First-principles data

tetragonal sodium magnesium arsenide (NaMgAs) in P4/nmm, tetragonal, under uniaxial strain of -0.5% in the [100] direction by DFT-PBEsol (remark: without LO-TO splitting) => maximum zone-center phonon frequency (no LO-TO splitting) 311 cm^-1
rhombohedral lanthanum bismuth iron oxide (LaBiFe2O6) in R32, rhombohedral, under 7.5 GPa by RPBE => density of electronic states g(E) within roughly 0.2 eV on either side of the Fermi level 0.485 states/eV per atom, DOS spin polarization near E_F -66.04 %, highest spin moment of any atom 2.650 Bohr magnetons